Simulation summary

With PET-OMAD-S (machine-learned potential), we obtain for ordered Ta0.25Nb0.75C [#187] a V/N of 12.9 Å^3/atom.
With GGA-PBEsol, we obtain for Au2 Mg1 Sn1 Te4 [#121] (pressurized to 1 GPa) an a of 6.361 Å, a cell parameter along the c axis of 12.51 Å, a D_calc of 6.872 g/cc, a mean nearest-neighbour distance of 2.714 Å and an average of the 4 shortest interatomic distances from the Mg site of 2.794 Å.
Calculations on Co2 Pd1 [#187] with PW91 yield a net magnetization of 1.26 μB/atom.
With r²SCAN+D3(BJ), we obtain for Al1 As2 Ga3 P2 [#8] a calculated E_gap of 1.64 eV.